DFT results

[r2SCAN] Hf2N2S (P-3m1): effective mass of electrons = 0.44 m_0
[MACE-MPA-0 (machine-learned potential)] YScAl₂O₆ (P3̄m1, trigonal) (remark: without LO-TO splitting): highest-frequency Γ mode without LO–TO splitting = 790 cm^-1
[PBE] HfNbRu₂O₈ (C2/m, monoclinic): D_calc = 7.172 g/cc, mean nearest-neighbor separation = 2.009 Å, lattice parameter a = 9.390 Å, cell length b = 6.317 Å, c = 4.696 Å, β (conventional cell) = 90.41 degrees
[PBE] PdNiGeSi (Pmn2₁, orthorhombic), +4.5% biaxial strain in the (001) plane: average volume per atom = 15.0 A^3/atom
[rSCAN] WZr₃Si₂Ge₂ (Pm, monoclinic) (remark: doubtful: it includes the strain energy of another functional's geometry): formation energy per atom = -0.57 eV atom⁻¹
[r2SCAN] HfTi₃Si₈ (Amm2, orthorhombic), +2.25% shear strain between [100] and [010]: mean nearest-neighbor separation = 2.481 Å, minimum distance from Ti to its nearest neighbors = 2.555 Å, distance from Ti to its farthest first-shell neighbor = 2.935 Å
[r2SCAN] TaVN2 (Imm2): density of states within about 0.2 eV of the Fermi energy = 0.067 states/eV per atom
[MACE-MPA-0 (machine-learned potential)] Ru₂Co₂NiSi₁₀ (Cm, monoclinic), +1% biaxial strain in the (001) plane: strain energy = 1.719 meV per atom, average in-plane stress (tensile positive) = 1.977 GPa